compound	space group	case	method	remark	result	experimental value
rutile SnO2	P42/mnm	-	MACE-MPA-0 (machine-learned potential)	-	ΔE relative to Pbcn -15.34 meV/atom	-
FeGaHfPd	I4̄m2	-	r2SCAN	-	formation energy per atom -0.46 eV per atom	-
Ge₂NbSi₂Ti	C2	-	PBEsol	-	cell volume per atom 14.9 Å3/atom	-
Ga₂MgMnRu₄	P4/mmm	-	r²SCAN+rVV10	doubtful	cell volume per atom 13.6 Å3/atom	-
ordered Nb₃Al₀.₅Ga₀.₅	Pm3̄	-	r2SCAN	-	a 5.171 Å; ρ 7.856 g/cc; mean nearest-neighbour distance 2.637 Å	-
Ga₂Ir₄MgV	P4/mmm	-	BEEF-vdW	-	formation energy per atom -0.45 eV per atom	-
ordered KSn₂Se₀.₅S₃.₅	P1	+1% (010) biaxial strain	r2SCAN	-	hole effective mass mh* harmonically averaged over directions 2.671 mₑ; ΔE vs. the undeformed cell 0.619 meV/atom; mean biaxial stress (tension positive) 0.383 GPa	-
Si₃Te₄	R3̄m	-	rev-vdW-DF2	-	electronic DOS in a window of about ±0.2 eV centered on the Fermi energy 0.432 states/eV per atom	-
Al₆SSe₅	P3m1	+3% (0001) biaxial strain	HSE06+D3	-	theoretical bandgap 1.86 eV	-
Cr₄Se₈Zr	P3̄m1	+2.25% (0001) biaxial strain	PBEsol+DMFT	-	largest paramagnetic-state d-shell local moment at long times 3.107 μB; max. instantaneous d moment 3.356 μB	-
AsSSc₄SeTe	Imma	Imma atomic arrangement with 100% mixed pairs	r2SCAN	-	electronic DOS in a window of about ±0.4 eV centered on the Fermi energy 0.451 states/eV per atom; energy per atom referenced to the P2/m atomic arrangement 6.183 meV/atom	-
BeN₄Sc₂Si	I4̄2m	-	MS1	-	cell volume per atom 11.5 Å3/atom	-
36H-CSi	-	-2.25% (0001) biaxial strain	DD-PBE0	doubtful: the cell may not be fully relaxed	theoretical bandgap 2.59 eV	unstrained CSi (α (hexagonal), P63mc): band gap 3.0 eV
Ag₂AlCl₆FeI₂	P1	ferromagnetic configuration	PBEsol	-	highest spin moment of any atom 3.572 μB	-
GaInNiTe₄	I4̄	-	MACE-MPA-0 (machine-learned potential)	-	cell volume per atom 31.1 Å3/atom	-
Ir₃Si₂Y	P6/mmm	-	r2SCAN	-	formation energy per atom -1.01 eV per atom	-
Ga₂SSeTe	Pm	-	PET-OMat-S+D3(BJ) (machine-learned potential)	-	compression modulus 31 GPa	-
Ga₇Nb₁₀	P3̄1m	-	PBEsol	-	formation energy per atom -0.36 eV per atom	-
CsMnO₂	Fd3̄m	-	r²SCAN+rVV10	-	theoretical bandgap 0.00 eV	-
CdCu₂GeSe₂Te₂	Fmm2	under uniaxial strain of -1.6% in the [100] direction	BEEF-vdW	-	cell volume per atom 27.3 Å3/atom	-
Cd₂NiC₁₀N₄O₈H₁₄Cl₄	P1̄	-	BEEF-vdW	-	highest spin moment of any atom 1.585 μB	-
GaHSiSr	P3m1	-	HSE06	doubtful: two programs disagree under PBEsol	hole effective mass mh* harmonically averaged over directions 1.166 mₑ	-
ordered IrRh₂Al₁.₅Ga₁.₅	Pmmm	under uniaxial strain of +1.6% in the [100] direction	PBEsol	-	cell volume per atom 13.4 Å3/atom	-
LaNbO₆Zr	P3̄1c	with the lattice vectors of LaTiNbO₆	HSE06	-	theoretical Eg (direct) 5.553 eV; hole effective mass mh* harmonically averaged over directions 0.888 mₑ; shear modulus (VRH average) 57.13 GPa; Hill-averaged Young's modulus 155.7 GPa; C11 326.0 GPa; C12 203.1 GPa	-